Computed values

Calculations on SiF* on Si/Ti-terminated Ti5Si3(0001) (surface cell area 1.44 nm²) with rev-vdW-DF2 (remark: not checked against measurements; the program warned about an electronic state) yield a ΔEf per adsorbate at θ = 0.7 nm⁻² (ref. HF(g), SiH4(g), H2(g)) of -1.83 eV, a ΔEf per adsorbate at θ = 4.2 nm⁻² (ref. HF(g), SiH4(g), H2(g)) of -1.99 eV, a ΔEf per adsorbate at θ = 5.6 nm⁻² (ref. HF(g), SiH4(g), H2(g)) of -1.89 eV, a ΔEf per adsorbate at θ = 6.3 nm⁻² (ref. HF(g), SiH4(g), H2(g)) of -1.85 eV and a ΔEf per adsorbate at θ = 8.3 nm⁻² (ref. HF(g), SiH4(g), H2(g)) of -1.63 eV. Calculations on Nb on Pt's site in free-standing monolayer 1T-PtS2 with HSE06 hybrid DFT (remark: such values missed their lab check) yield an E(+/0) - E_VBM of 1.20 eV, an E_CBM - E(+/0) of 1.49 eV and an ε(+1/0) − E_vac of -5.82 eV. Calculations on an unsupported ultrathin film of rutile-phase GeO2 (P42/mnm) consisting of 6 cation planes parallel to (100) ((2×2) surface cell of 51 Å², 5 H2O adsorbed per side) with r2SCAN+rVV10 (remark: not checked against measurements) yield a cation-plane spacing d(1–2), numbered from the outermost plane, mean of top and bottom of 2.213 Å, a cation-plane spacing d(2–3), numbered from the outermost plane, mean of top and bottom of 2.200 Å and a cation-plane spacing d(3–4), numbered from the outermost plane, mean of top and bottom of 2.200 Å. With HSE06 hybrid DFT, we obtain for Ga incorporated on the Mg sublattice complexed with Sc incorporated on the Mg sublattice in magnesium monoxide (global-minimum configuration found for each charge state) (remark: the supercell may bias an open shell's anisotropy; a charge isn't stable at this strain; not checked against measurements) a change in defect formation energy at +2% biaxial strain in the (001) plane, most favorable orientation, charge state -1, Fermi level at the VBM of -593 meV. Calculations on the gas-phase dissociative electron attachment e⁻ + MoCl3(NCMe)2 → MoCl3(NCMe)⁻ (rearranged) + MeCN (NCMe: acetonitrile) with ωB97M-V//ωB97X-D3(BJ) (remark: not checked against measurements) yield a thermochemical threshold at 0 K of -1.42 eV. With RPBE on r2SCAN geometries, we obtain for Bi on W's site in amorphous W2C (mean over sites) (remark: not checked against measurements; a learned potential made the glass; some hops don't start from their lowest state; some hops differ from the host atom's; only 2 sites gave a value; sites were chosen for an easy hop of the host's atom) an attractive interaction energy with a neighbouring W vacancy (negative if repulsive) of 0.42 eV and an activation energy offset from tungsten self-diffusion by vacancy hopping (migration energy difference minus vacancy binding energy) of -1.21 eV. Calculations on the Rh(CH2CHCH2)(CO)2* + O* → Rh(CH2CHCH2)(CO)* + CO2* step on the (100) surface of Rh with RPBE//rev-vdW-DF2 (remark: this method puts whole depositions too far uphill) yield a ΔEr (each adsorbed species calculated separately) of 0.51 eV. With r2SCAN molecular dynamics, we obtain for the recoil ejection of Cu from the surface of bare (100) face of Cu (momentum imparted at polar angle 50° from the outward normal, azimuth random among open directions, to the outermost Cu (8 Cu–Cu bonds to the surface), cell area 1.01 nm², T = 0 K) (remark: not checked against measurements; may be off, as the trajectory didn't conserve energy well) an outward kinetic energy of escaped copper (estimated, 8.799 eV recoil) of 0.02 eV. Calculations on Ca diffusing by the vacancy mechanism in titanium diboride (P6/mmm) (Ti-site species + V_Ti pair, chemical-potential range cut off by elemental precipitation or spontaneous vacancies, stability against other compounds not imposed) with optB86b-vdW on r2SCAN geometries (remark: the same calculation in r2SCAN missed its lab check; may not be converged with the cell's size; diffusion in real samples may be far faster) yield an Ea for diffusion, equilibrium cv, Ti-rich of 11.26 eV and an Ea for diffusion, equilibrium cv, B-rich of 7.97 eV. With LAK on r2SCAN geometries, we obtain for an O atom (bonded to 4 In; 2.94 Å from the defect) at interstitial H (charge -1; as a hydroxyl; nearest metals In at 2.6 Å, In at 2.6 Å, In at 3.0 Å, In at 3.0 Å and Ga at 3.2 Å) in In-Ga-O in the amorphous phase (In:Ga at. ratio 3:1) (remark: such values missed their lab check; a learned potential made the glass; it may ionize in a larger cell; metals trap two of the electrons, and in HSE06 such forms are almost never as stable as charge +1; includes a lasting rearrangement of the glass) an oxygen-17 quadrupolar coupling C_Q of -1.95 MHz. With HISS, we obtain for a Si self-interstitial in 3C-carborundum (F-43m) (total spin moment of 1 μB in the +3 charge state and 2 μB in the +2 charge state) (remark: the spin is unsure; depends on the cell's size; this method missed its lab check) an E(3+/2+) - E_VBM of 2.22 eV and an E_CBM - E(3+/2+) of 0.53 eV. With ωB97M-V/SMD//B3LYP-D4, we obtain for the first transition state in the aqueous oxidation of the Si-Si bond of SiF3-SiH(SiH3)2 (a cluster model of silicon) by H2O2 (3 further explicit waters, etchant at 1 mol/L, multistep oxidation; at this point: Si-O forms and H transfer) a WBI of the Si–Si bond to the leaving group of 0.89, an IAO partial charge of the central Si of 1.66 e, a leaving Si atom charge (IAO) of -0.08 e and a forming-bond Si–O Wiberg index of 0.35. With ωB97M-V/SMD//B3LYP-D4, we obtain for the aqueous cleavage of the Si-N bond of Si(CH3)3-NHSiH3 (a cluster model of SiCN) by OH⁻ with N(CH3)4⁺ (3 further explicit waters, etchant at 1 mol/L, its parts already together, associative path) (remark: this method missed its lab check; ωB97M-V's Si-N barriers are far below those from measured etch rates) a gas-phase electronic term ΔE‡_gas of the Gibbs energy of activation at 25 °C of -28.0 kJ/mol, an implicit solvation contribution to the free energy barrier at 25 °C of 54.0 kJ/mol, a ΔZPVE term in ΔG‡ (25 °C) of 4.7 kJ/mol, a thermal enthalpy correction to ΔG‡ (excluding ZPE) at 25 °C of -2.3 kJ/mol and an activation entropy term −TΔS‡ at 25 °C of 60.3 kJ/mol. Calculations on Al on Ti's site in tetragonal SrTiO3 (I4/mcm) (net spin 1 μB at charge 0 and 0 μB at charge -1) with HISS + one-dimensional multiphonon theory with HSE06 coupling (remark: one charge is never the lowest (negative U); depends on the cell's size; may include a distortion of the host itself; from an extrapolated curve; other routes probably dominate; such values missed their lab check badly, and real capture can be far faster) yield a σp(T = 300 K) for direct multiphonon capture of a hole at a defect of charge -1 of 6.3e-15 cm². With HSE06 hybrid DFT, we obtain for Sc incorporated on the Hf sublattice in hafnium zirconate (Pc) (total spin moment of 2 μB in the +1 charge state and 1 μB in the 0 charge state) (remark: the same atoms are lower as another defect) a configuration-coordinate difference ΔQ between the q = +1 and q = 0 equilibrium geometries of 2.57 amu^½ Å and a maximum atomic displacement between charge states +1 and 0 of 0.17 Å. Calculations on the surface reaction BH2N(C(CH3)(NCH3))(CH3)(ads) → Me-amd(ads) + BH2(ads) on Ru(0001) (Me-amd: N,N'-dimethylacetamidinate) with r2SCAN+rVV10//rev-vdW-DF2 (remark: the same calculation in rev-vdW-DF2 missed its lab check; a lower, chelated state may have been missed) yield an activation energy from the adsorbed reactant of 0.94 eV. Calculations on Sr-substituted polar orthorhombic ZrO2 with Sr on 6.25% of cation sites and 3.12% of the O sites vacant to compensate it ((111) film, equibiaxial strain -2%, one SQS realization (Zr30Sr2O62), lowest unconstrained path found for polarization switching in 32 f.u.) with DFT (PBEsol) (remark: not checked against measurements; the path passes a structure below both polar states) yield a ΔEsw (switching barrier) of 19.8 meV per formula unit. With r2SCAN meta-GGA, we obtain for C incorporated on the O sublattice complexed with Ti incorporated on the In sublattice in cubic diindium trioxide (q = +1, 6-fold coordinated In site, host In–O bond lengths 2.13–2.23 Å) a Bader charge of one O atom 4.0 Å from the defect center of -1.28 e, a Bader charge of one In atom 4.1 Å from the defect center of 1.93 e, a Bader charge of one O atom 4.4 Å from the defect center of -1.27 e and a Bader charge of one O atom 4.6 Å from the defect center of -1.27 e. Calculations on SiF2 adsorbed on Si-terminated HfSi(210) (axes b < c < a) with detailed balance with unit sticking on RPBE//rev-vdW-DF2 (remark: the same calculation in rev-vdW-DF2 missed its lab check on binding energies) yield a log10 of the desorption rate constant in s⁻¹ at 200 °C of 3.4, a log10 of the desorption rate constant in s⁻¹ at 300 °C of 5.7 and a log10 of the desorption rate constant in s⁻¹ at 400 °C of 7.3. Calculations on the reaction O-AlEt2* + H → O-AlEt* + C2H6 (ligand's removal by a hydrogen atom; following O-H* + AlEt3 → O-AlEt2* + C2H6; the grafted Al is bonded to one O and one OH of the surface) on (101) face of α-cristobalite (SiO2) bearing 4.9 single silanols (≡Si–OH) per square nanometre (1.63 nm² supercell) with rev-vdW-DF2//r2SCAN+rVV10 (remark: not checked against measurements) yield a reaction barrier with respect to the adsorbed initial state of 0.67 eV, an ETS relative to the separated reactants of 0.61 eV, a backward activation energy from the adsorbed product complex of 2.03 eV and a maximum rise in energy from any state to a later one on the full reaction and desorption profile of 0.67 eV. With ωB97X-D3(BJ), we obtain for the transition state for conversion of IrF6 and CH3SH into Ir(CH3S)F5 and HF by homogeneous vapor-phase protonolysis (quartet path, step 2 of 2) a r(H–F) for the bond made in the reaction of 0.97 Å and a Mayer bond index of the H-F bond that the reaction creates of 0.84. With r2SCAN on r2SCAN+rVV10 geometries, we obtain for 2H-MoSe2 (P63/mmc) containing 2.0×10²¹ cm⁻³ substitutional I_Se defects (6.25% of Se sites) (layered bulk crystal, periodic neutral dopants, pristine r2SCAN+rVV10 cell, no SOC) (remark: the same calculation in HSE06 missed its lab check) a calculated Δ(EC − EV) of the pristine host with the same density n of jellium-compensated electrons of -0.010 eV. With DD-PBE0 on r2SCAN geometries, we obtain for iridium interstitial in amorphous SiBCN with 8% hydrogen (net charge -1, Fermi energy at midgap, cell average over ground-state sites) (remark: not checked against measurements; the glass is a bond-switching model; the guest binds to a flaw of the glass in some cells; the glass settled further in some cells) a solution energy relative to an isolated Ir atom of -6.71 eV. Calculations on the etch step *TaCl + *Cl → TaCl2(g) (the Ta is an adatom, and takes Cl from the terrace) on Ta(110) + 0.8 Cl nm⁻² (terrace) (1.23 nm² surface cell) with RPBE//r2SCAN+rVV10 (remark: not checked against measurements; the open-shell product is less sure; the product is barely a minimum) yield an energy to desorb the gaseous product of 4.09 eV.